Simulation summary

[GGA-PBEsol] GaSeS (P1): hole mass (harmonic mean over directions) = 1.511 m_e, shear modulus (Hill average) = 17.50 GPa, Young's modulus (Hill average) = 42.79 GPa, Poisson's ratio (Hill average) = 0.222, longitudinal speed of sound in a polycrystal = 3.343 km/s
[mBJ] PbMn2F6 (P-31m) (remark: doubtful): hole mass (harmonic mean over directions) = 5.259 m_e
[BEEF-vdW] Mg2AgAlTe4 (I-42m), -1.5% biaxial strain in the (100) plane: hole mass (harmonic mean over directions) = 0.426 m_e, energy relative to the unstrained cell = 1.858 meV/atom, mean in-plane stress, positive in tension = -0.614 GPa
[r²SCAN+rVV10] Mg2CdCl6 (C2/m): hole mass (harmonic mean over directions) = 2.534 m_e
[rVV10] C6H4S4 (No. 2), at 1 GPa: hole mass (harmonic mean over directions) = 2.171 m_e
[optB88-vdW] Zn4O3S (No. 121), +1.6% strain along [110], no Poisson relaxation: hole mass (harmonic mean over directions) = 0.412 m_e
[MS1] β-GaS (No. 194), uniaxial [11-20] strain of -1.5%: hole mass (harmonic mean over directions) = 0.563 m_e
[r²SCAN] KHBr2 (No. 140), +1.5% [001]/[100] shear strain: hole mass (harmonic mean over directions) = 1.069 m_e, energy relative to the unstrained cell = 0.111 meV/atom, shear stress = 0.086 GPa
[GGA-PBEsol] GdBaO6I (No. 149) (remark: doubtful): hole mass (harmonic mean over directions) = 4.258 m_e
[r²SCAN] C6H6BIO2 (No. 2) (remark: doubtful): hole mass (harmonic mean over directions) = 4.329 m_e
[MS2] InScBr6 (No. 225) (remark: doubtful): hole mass (harmonic mean over directions) = 1.192 m_e
[HSE] C10H14N4NiO10 (No. 2), at 6 GPa (remark: doubtful): hole mass (harmonic mean over directions) = 4.282 m_e